First-principles data

- amorphous SiO2 with 4.1 OH per nm², Ge2H6 adsorbed, 1.45 nm² cell, gas at 10 Pa: transition-state theory on r2SCAN+rVV10 (remark: not checked against measurements; one patch of a glass that a learned potential made; the slab has a lower form) log10 of the equilibrium fractional coverage by the intact molecule, ignoring reactions (250 °C) -7.4